Calculated properties

AlBN2 [P-4m2] / r2SCAN meta-GGA / atomic volume 8.0 Å³/atom
Li<sub>3</sub>As [#194], on the lattice of Li3P / PBE+D3(BJ) / harmonic mean of the directional hole effective masses 0.553 mₑ
K<sub>2</sub>WCl<sub>6</sub> [#225] / GGA-PBEsol / B<sub>0</sub> 17 GPa
GaBAs<sub>2</sub> [#115] / GGA-PBEsol / density 5.318 g/cc / average nearest-neighbor distance ⟨d<sub>NN</sub>⟩ 2.214 Å / mean Ga–neighbor distance (4 nearest neighbors) 2.401 Å / mean B–neighbor distance (4 nearest neighbors) 2.151 Å
InAlP2 [P-4m2], -1.2% uniaxial strain along [100] / GGA-PBEsol / strain energy 1.090 meV/atom / σ (uniaxial, tension positive) -1.272 GPa
rock-salt CsBr [Fm-3m] / GW (G₀W₀@PBEsol) / calculated minimum direct band gap 6.837 eV [measured: CsBr (Pm-3m): band gap = 7.18 eV]
zincblende AlP, +1.2% shear strain between [110] and [001] / PBEsol+D3(BJ) / calculated minimum direct band gap 3.287 eV [measured: unstrained AlP (F-43m): smallest direct gap = 3.62 eV]
AgBiO<sub>2</sub> [#166] / GGA-PBEsol (remark: doubtful: the cell is unstable against strain in DFT) / elastic constant C<sub>11</sub> 167.0 GPa / elastic constant C<sub>12</sub> 121.5 GPa / elastic constant C<sub>13</sub> 82.91 GPa / elastic constant C<sub>33</sub> 94.37 GPa / elastic constant C<sub>44</sub> -13.05 GPa